Computed values

magnesium indium oxide (MgIn3O) (space group Pm-3m)
functional: N12
volume: 21.7 Å³ per atom

NaGaSbH (space group P3m1)
functional: r2SCAN+D3(BJ)
calculated E_g (direct): 1.531 eV

Ni2AuAg intermetallic (space group Fm-3m), lattice fixed to that of Ni2AuSn
functional: r2SCAN+SOC
density of electronic states g(E) within roughly 0.2 eV on either side of the Fermi level: 1.142 states/eV per atom
largest atomic spin magnetic moment: 0.444 Bohr magnetons
maximum absolute m_orb over all atomic sites: 0.064 Bohr magnetons

In3AlAs2Sb2 (space group P3m1), ε_[0001] = +1%, uniaxial
functional: PBEsol
remark: without LO-TO splitting
highest phonon wavenumber at q = 0 (without LO–TO splitting): 323 cm^-1